First-principles data

Cu₂SiSe₃ in P2₁/c, no. 14 (+1.5% biaxial strain in the (001) plane, other dimensions held) was studied in DFT-PBEsol, where its mean distance to the nearest neighbour equals 2.342 Å, its shortest distance from Si to its first shell of neighbours equals 2.263 Å and its longest distance from Si to its first shell of neighbours equals 2.348 Å. Within HSE06+D3, dimorphite (tetraarsenic trisulfide) (+1% biaxial strain in the (001) plane, other dimensions held) is found to have a mean distance to the nearest neighbour of 2.213 Å, a shortest distance from S to its first shell of neighbours of 2.209 Å and a longest distance from S to its first shell of neighbours of 2.235 Å. Ba6SnO8 in Fm-3m (+3% biaxial strain in the (001) plane, other dimensions held) was studied in DFT-HSE06, where its mean distance to the nearest neighbour equals 2.463 Å, its shortest distance from Sn to its first shell of neighbours equals 2.157 Å and its longest distance from Sn to its first shell of neighbours equals 2.183 Å. Within DFT-r2SCAN, ScPbIO₆ in P312, no. 149 (on the lattice of GaPbIO6) is found to have a mean distance to the nearest neighbour of 1.961 Å and a mean distance from the Sc site to its 6 nearest neighbours of 2.064 Å. Within DFT-PBEsol, LaCoGe in P4/nmm (-2.25% biaxial strain in the (001) plane, other dimensions held) is found to have a mean distance to the nearest neighbour of 2.577 Å, a shortest distance from Co to its first shell of neighbours of 2.369 Å and a longest distance from Co to its first shell of neighbours of 2.369 Å. Within DFT-r2SCAN, Ba₂Ru₂O₇ in Fd3̄m, no. 227 (on the lattice of Ca2Ru2O7) is found to have a mean distance to the nearest neighbour of 1.990 Å and a mean distance from the Ba site to its 2 nearest neighbours of 2.204 Å. BaNiO₂ in P3₁21, no. 152 (on the lattice of BaZnO2) was studied in DFT-HSE06, where its mean distance to the nearest neighbour equals 2.129 Å and its mean distance from the Ni site to its 4 nearest neighbours equals 1.969 Å. Within DFT-r2SCAN, VMo5Si2 in P-4m2 (on the lattice of VMo5Ge2) is found to have a mean distance to the nearest neighbour of 2.511 Å and a mean distance from the Si site to its 12 nearest neighbours of 2.742 Å.